First-principles data

When Hf2TiSnO8 (Immm) is calculated with optB88-vdW, the harmonic average of the effective mass of holes over crystal directions is 1.910 m₀.
We ran PBEsol on Si3Sn2C (P321) and found that its harmonic average of the effective mass of holes over crystal directions is 0.385 m₀, its VRH shear modulus G is 54.33 GPa, its Young's modulus E in the Hill approximation is 136.1 GPa, its maximum phonon frequency at Γ (simulation cell) is 750.8 cm⁻¹, its E_mix (ref. SiSn and SiC, both P-6m2) is 103.8 meV atom⁻¹ and its Poisson's ratio from the Hill-averaged bulk and shear moduli is 0.253.
When ZnHgIn4S8 (F-43m) is calculated with PBE, the harmonic average of the effective mass of holes over crystal directions is 1.056 m₀, the VRH shear modulus G is 23.57 GPa, the Young's modulus E in the Hill approximation is 63.07 GPa, the maximum phonon frequency at Γ (simulation cell) is 347.2 cm⁻¹, the E_mix (ref. ZnIn2S4 and HgIn2S4, both Fd-3m) is 7.705 meV atom⁻¹ and the Poisson's ratio from the Hill-averaged bulk and shear moduli is 0.338.
When MgZnBr4 (P2/m) is calculated with PBE+D3(BJ) (remark: doubtful), the harmonic average of the effective mass of holes over crystal directions is 1.135 m₀.